DFT results

rev-vdW-DF2 predicts that CH₂ coadsorbed with acac on Ru(0001) (acac preadsorbed at 2.5 nm⁻²) (1.59 nm² cell, acac: acetylacetonate) (remark: this method missed its lab check on clean surfaces; the clean surface's cell may differ in width) has a change in adsorption energy from the clean surface (positive if weaker) of 0.21 eV.